Calculated properties

We ran rev-vdW-DF2 on the band of the Si-H stretch of SiH bonded to Ge and two Si (one mode per cell) at the reacting site after the step Cl* + H* → HCl(g) (with one atom from each of two neighbouring top atoms that aren't dimerised (SiH-Cl and GeH-H); each site atom also has an outer H) on Si(001)-(2×1) surface terminated with hydrogen except at the reaction site (cell area 2.4 nm²) (remark: the product may have lower forms) and found that its harmonic frequency is 2083 1/cm. We ran r2SCAN+rVV10 on a free-standing (110) slab of tetragonal (P42/nmc) ZrO2 with 6 cation layers (top and bottom surfaces each with 2 HF added per 26 Å², Miller indices of the 3.6 × 3.6 × 5.2 Å cell) (remark: not checked against measurements) and found that its effective coordination number (ECoN) of cation layer 1, counted from the surface (average of the two surfaces) is 7.5, its effective coordination number (ECoN) of cation layer 2, counted from the surface (average of the two surfaces) is 6.3 and its effective coordination number (ECoN) of cation layer 3, counted from the surface (average of the two surfaces) is 6.7. We ran HSE on Y on Al's site next to a vacancy of Al in wurtzite AlN [P63mc] (net spin 2 μB at charge -1 and 1 μB at charge -2, in a metastable form at charge -2) (remark: the carrier changes its orbital on the way; such barriers missed their lab check, and real ones can be far lower) and found that its Marcus barrier for electron capture in charge state -1 is 2.05 eV and its hole capture barrier from Marcus theory (initial charge state -2) is 1.01 eV. We ran rev-vdW-DF2 on CH3C(N)NC(CH)O on the (111) surface of copper and found that its d(C_ads–Cu_surf), shortest is 1.98 Å, its d(N_ads–Cu_surf), shortest is 1.93 Å, its longest C–C bond in the adsorbed species is 1.50 Å, its d(C–O) in the adsorbate is 1.23 Å and its longest intra-adsorbate C-N bond length is 1.44 Å. We ran r2SCAN-D4/SMD//B3LYP-D4 on the H3PO4-mediated splitting of the Al–O bond in the Al(OH)2(H2O)-OSi(OH)3 cluster model of aluminum silicate in aqueous media (3 additional explicit waters, etchant concentration 1 mol/L, via initial coordination of the entering group to the metal) (remark: this method missed its lab check; includes the metal's uptake of water; the metal may hold too few waters; forms with a further bridge, which can be much lower, were left out) and found that its G(INT3) − G(separated reactants) at 25 °C with the bond intact and a new non-water group bound to the metal is -27.0 kJ mol⁻¹, its ΔG_TS4 relative to the sum of the isolated reactants (Al-O scission, T = 25 °C) is -16.2 kJ mol⁻¹ and its G_rel of the product complex (25 °C, reference: infinitely separated reactants) is -38.6 kJ mol⁻¹. When the gas-phase dissociation GaHEt2 → GaHEt + C2H5 is calculated with ωB97M-V//ωB97X-D3(BJ) (remark: not checked against measurements), the bond dissociation energy D_0 is 2.98 eV. When a substitutional carbon impurity at the germanium site in zinc-blende Ge0.5Si0.5 (ordered cell, neutral defect density 1e20 cm⁻³) is calculated with HSE06 (partly with r2SCAN force constants) + T-matrix and Boltzmann transport (remark: the same calculation in r2SCAN missed its lab check; the real, disordered material conducts heat much less well), the mean defect-induced phonon scattering rate at 0.5 THz is 0.0078 ns⁻¹, the mean defect-induced phonon scattering rate at 1 THz is 0.13 ns⁻¹, the mean defect-induced phonon scattering rate at 1.5 THz is 0.70 ns⁻¹, the mean defect-induced phonon scattering rate at 2 THz is 2.8 ns⁻¹, the mean defect-induced phonon scattering rate at 3 THz is 31 ns⁻¹ and the mean defect-induced phonon scattering rate at 4 THz is 98 ns⁻¹. We ran RPBE on r2SCAN+rVV10 geometries on one hafnium atom on an unsupported GaS monolayer with one sulfur vacancy on the upper side (remark: not checked against measurements; assumes that the spin changes freely; leaving the opening costs more) and found that its out-of-plane migration barrier through the layer, starting at the deepest site is 3.26 eV. We ran HSE06 ΔSCF on r2SCAN+rVV10 geometries on a C atom (in a molecule with no bond to the surface; bonded to 3 H and C) of intact adsorbed EtCOOH on OH-terminated α-cristobalite SiO2(101) bearing 4.9 single Si–OH groups per square nanometer (surface coverage 0.61 nm⁻²) (remark: its lab check passed, but had no case like this) and found that its binding energy Eb of the carbon 1s level with respect to the vacuum level of the surface without adsorbates (calibrated to one measured line) is 290.64 eV. When NH3* + I* → NH2* + HI* on Si-terminated NbSi2(10-12) is calculated with rev-vdW-DF2, the TS N···H distance (bond cleavage) is 1.63 Å, the H···I distance in the TS geometry (bond making) is 1.77 Å, the absolute value of the transition-state imaginary frequency, frozen slab is 500 1/cm, the net QTAIM charge on the adsorbate in the transition state is -0.65 e and the ZPE(TS) − ZPE(reactant state) is -0.20 eV. We ran HSE on Zn on Ga's site next to Zn on Ga's site in InGaZnO4 [P2/m] (Ga and Zn ordered in rows, charge +1, spin 3/2, about Cs symmetry, nucleus: Zn with 4 O at 1.95 to 2.00 Å, part of the defect, 2.52 Å from the atom with the most spin) (remark: the isotropic part lacks core polarization) and found that its ⁶⁷Zn principal hyperfine coupling constant (smallest in magnitude) is -6.53 MHz, its intermediate-magnitude principal value of the ⁶⁷Zn hyperfine tensor is -8.39 MHz and its ⁶⁷Zn principal hyperfine coupling constant (largest in magnitude) is -8.49 MHz. We ran r²SCAN on silicon substituted for scandium at the symmetrical Σ11 (113)[1-10] tilt boundary in Al3Sc with the L1_2 structure (one solute per 1.11 nm² of boundary area) (remark: not checked against measurements) and found that its lowest segregation energy, referenced to a substitutional site in bulk Al3Sc (negative values favour segregation) is -1.36 eV. We ran harmonic transition-state theory on r2SCAN+rVV10//rev-vdW-DF2 on SiClN(C(CH3)(NCH3))(CH3)* → Me-amd* + SiCl* on the Ni/Si-terminated NiSi(111) surface (Me-amd: N,N'-dimethylacetamidinate) (remark: the same calculation in rev-vdW-DF2 missed its lab check on barriers; no saddle, as the path falls straight to the products) and found that its log10 k_fwd (s⁻¹) at 200 °C is 13.0, its log10 k_fwd (s⁻¹) at 300 °C is 13.1, its log10 k_fwd (s⁻¹) at 400 °C is 13.1 and its log10 of the reverse rate coefficient in s⁻¹ per surface site at 300 °C, for unit coverages of the reacting species is 3.5. We ran r2SCAN + Boltzmann transport with a constant relaxation time on tetragonal Sn2Au2Sr [P4/nmm] (geometry optimized at the r²SCAN level) (remark: this method missed its lab check on Hall coefficients for a constant mean free path) and found that its ordinary RH (B ∥ a, B → 0, 295 K) is 6.00 ×10⁻¹⁰ m³/C, its ordinary Hall coefficient R0 in the low-field limit (T = 295 K, H ∥ c, negative for electrons) is -1.55 ×10⁻¹⁰ m³/C and its orientation-averaged normal Hall coefficient at 295 K (low field, negative for n-type conduction) is 3.48 ×10⁻¹⁰ m³/C. We ran r²SCAN on the interstitial-substitutional N-O pair, with O replacing Ir and displaced from the ideal lattice site, in cubic Ir [Fm-3m] (108-site supercell, N–O distance 3.11 Å, no shared host neighbors, N coordinated by 4 Ir and O by 3 Ir) and found that its off-centre shift of oxygen relative to its lattice site is 1.14 Å. We ran HSE06 on r2SCAN geometries on an O atom (neighbours In at 2.09 Å (which has 5 O), In at 2.10 Å (6 O), Zn at 2.15 Å (5 O), Zn at 2.15 Å (4 O); 2.5 Å from the defect) at interstitial H (charge -1; as H on metal; nearest metals Zn at 1.7 Å, Zn at 1.7 Å, Zn at 1.8 Å, Zn at 2.8 Å and In at 3.2 Å) in In-Zn-O in the amorphous phase (In:Zn at. ratio 1:2) (remark: such values missed their lab check; a learned potential made the glass; it may ionize in a larger cell; usually not the lowest form at this charge) and found that its ¹⁷O QCC (C_Q) is -4.08 MHz and its η (EFG) is 0.23.